Computed values

HSE06 predicts that B migration by the interstitial mechanism in ZnS (F-43m) (zinc-blende, charge -1) has a migration barrier (in all three dimensions) of 0.68 eV.

HSE06 gives Hf migration by the interstitial mechanism in SiGe (F-43m) (ordered zinc-blende, charge +1, unpaired electrons: 3) (remark: If the spin changes on the way, to 1 unpaired electrons, the barrier in r2SCAN could be as low as 1.88 eV; If the spin changes on the way, to 1 unpaired electrons, the barrier in HSE06 could be as low as 1.95 eV) a migration barrier (in all three dimensions) of 2.25 eV.

RPA+ on HSE06's orbitals predicts that interstitial H diffusion in rhombohedral lanthanum aluminium oxide (-1 charge state) (remark: this method missed its lab check) has a migration barrier (within the (0 0 1) plane) of 1.17 eV.

RPA+ on r2SCAN's orbitals predicts that interstitial Au diffusion in 4H-carborundum (+1 charge state) (remark: this method missed its lab check) has a migration barrier (within the (0 0 1) plane) of 0.79 eV.

RPA+ on r2SCAN's orbitals predicts that Sr migration by the vacancy mechanism in SrF2 (fluorite-type, charge -2) (remark: not checked against measurements) has a migration barrier (one hop, over the shortest distance, 4.09 Å) of 2.30 eV.

r2SCAN predicts that K migration by the interstitial mechanism in InGaAs2 (ordered zinc-blende, charge +1) has a migration barrier (in all three dimensions) of 1.04 eV.

HSE06 on a learned potential's paths predicts that Ba vacancy hopping in barium yttrium oxide (BaY2O4) (Pnma) (ion charge: 2, path: the easiest) has a migration barrier of 0.72 eV.

r2SCAN predicts that V migration by the interstitial mechanism in HfO2 (Pca21) (polar orthorhombic, charge +2, unpaired electrons: 3) (remark: r2SCAN's barrier changed by +0.32 eV from the smaller supercell to the larger, so it may not be converged in the cell's size) has a migration barrier (along [0 0 1]) of 2.95 eV.

HSE06 on a learned potential's paths gives interstitial O diffusion in ordered inverse spinel dimagnesium titanate (path: the easiest) a migration barrier of 0.27 eV.

r2SCAN on a learned potential's paths predicts that Se migration by the vacancy mechanism in Pd5InSe (P4/mmm) (path: the easiest) has a migration barrier of 2.24 eV.

HSE06 on a learned potential's paths predicts that Zn vacancy hopping in orthorhombic zinc silicon nitride (Pna21) (ion charge: 2, path: the easiest) has a migration barrier of 0.89 eV.

RPA+ on HSE06's orbitals predicts that interstitial Na diffusion in cuprite red copper oxide (+1 charge state) (remark: this method missed its lab check) has a migration barrier (in all three dimensions) of 0.18 eV.

HSE06 gives Pd migration by the interstitial mechanism in Al2O3 (R-3c) (corundum, charge 0) a migration barrier (within the (0 0 1) plane) of 1.54 eV.

HSE06 on a learned potential's paths predicts that interstitial Se diffusion in MgZnSe2 (P-4m2) (path: the easiest) has a migration barrier of 0.42 eV.

RPA+ on r2SCAN's orbitals gives interstitial Au diffusion in zinc blende gallium monophosphide (-1 charge state) (remark: r2SCAN's gap at that k-point is only 0.32 eV in one structure, and the RPA is unsure at small gaps; r2SCAN's own value at that k-point differs by 0.33 eV from that with the cell's usual sampling, so the defect's levels disperse or its state differs) a migration barrier (in all three dimensions) of 1.15 eV.

r2SCAN on a learned potential's paths predicts that Co migration by the interstitial mechanism in B20 CoSi (P213) (path: the easiest) has a migration barrier of 1.29 eV.